First-principles data

TaAlCa₂O₆ (Fm3̄m), at the lattice parameters of Sr₂AlTaO₆ by DD-r²SCANH → calculated direct gap Eg,dir 6.027 eV, median optical excitation energy 10.94 eV
PbBa₂S₃ (P3̄m1), ordering with P3m1 symmetry, 17% of pairs unlike by PET-OMat-S (machine-learned potential) → cell volume per atom 31 Å3/atom
CrTi₄N₄ (I4/m), biaxial ε∥ = +2.4%, (001) plane by DFT-PBEsol → magnetization M 0.1 μB per atom
Ga₆PtSr (P4/mmm) by MACE-MPA-0 (machine-learned potential) → softest optical mode frequency at q = 0 (negative if unstable) 49.37 cm⁻¹
PbTlGeO₃F (P6̄m2), at 5 GPa by DFT-HSE06 → lattice constant a 5.685 Å, lattice parameter c 4.615 Å, mass per unit volume 7.087 g/cm³, average nearest-neighbour interatomic distance 2.017 Å, shortest Pb–neighbor distance in the first coordination shell 2.307 Å, longest center-to-vertex distance in the Pb coordination polyhedron 2.307 Å
In₂AuSc₃ (P4/mmm) by DFT-PBEsol → E_form -0.6 eV per atom
1T-palladium diselenide, shear strain of +1.2% between the [0001] and [11̄00] directions by DFT-r2SCAN → density of electronic states g(E) within roughly 0.2 eV on either side of the Fermi level 0.373 states/eV per atom, average electron speed at the Fermi level 4.972 10⁵ m/s, energy difference ΔE with respect to the unstrained lattice 0.146 meV atom⁻¹, τ_shear 0.153 GPa
NiCo (Pmma), at 20 GPa by DFT-PBEsol → calculated bandgap energy 0.0 eV
HgAg₂SiS₄ (Pmn2₁), biaxial ε∥ = -1.5%, (001) plane by DFT-PBEsol → median optical excitation energy 4.729 eV, energy difference ΔE with respect to the unstrained lattice 2.949 meV atom⁻¹, mean in-plane stress (negative in compression) -1.303 GPa
Cr₂La₃N₆ (I4/mmm), ferromagnetic (110) planes stacked antiferromagnetically by DFT-PBEsol → magnetization M 0.0 μB per atom
Zn₅CdSe₂Te₄ (P3m1) by DFT-r2SCAN → cell volume per atom 28 Å3/atom
RhIr₂Nb (Cmcm) by DFT-PBEsol → mass per unit volume 16.63 g/cm³, average nearest-neighbour interatomic distance 2.713 Å, lattice constant a 5.507 Å, b-axis lattice constant 9.519 Å, lattice parameter c 4.421 Å, Rh-site bond length averaged over the 12 nearest neighbours 2.734 Å
Ba3ZnO4 (Amm2) by GW (G₀W₀@r²SCAN) → E_onset (α = 10 μm⁻¹) 4.176 eV, spectral reflectance at 589 nm 10.24 %, refractive index at a wavelength of 589 nm 1.941, extinction coefficient at 589 nm 0.000, refractive index at a wavelength of 193 nm 2.353, extinction coefficient at 193 nm 0.864
GaPt₂PdSc₄ (R3̄m), under uniaxial strain of +1.5% in the [0001] direction by DFT-r2SCAN → density of electronic states g(E) within roughly 0.2 eV on either side of the Fermi level 0.518 states/eV per atom, energy difference ΔE with respect to the unstrained lattice 1.759 meV atom⁻¹, uniaxial tensile stress (negative in compression) 2.103 GPa
AlMn₂Si (I4/mmm), ferromagnetic (100) planes stacked antiferromagnetically by DFT-r2SCAN → magnetization M 0.0 μB per atom
CuCN2 (R-3m), -4.5% uniaxial strain along [0001] by DFT-PBEsol → calculated bandgap energy 0.0 eV